Simulation summary

ordered Mg₀.₂₅Zn₀.₇₅Se in P-43m, cubic, Cr_Mg, atomically ordered alloy | r²SCAN | nearest-neighbor Cr-Se distance (charge state +2): 2.38 angstrom | Δr(Cr) from the lattice site, q = +2: 0.02 angstrom | nearest-neighbor Cr-Se distance (charge state +1): 2.46 angstrom | Δr(Cr) from the lattice site, q = +1: 0.12 angstrom | nearest-neighbor Cr-Se distance (charge state 0): 2.52 angstrom | Δr(Cr) from the lattice site, q = 0: 0.02 angstrom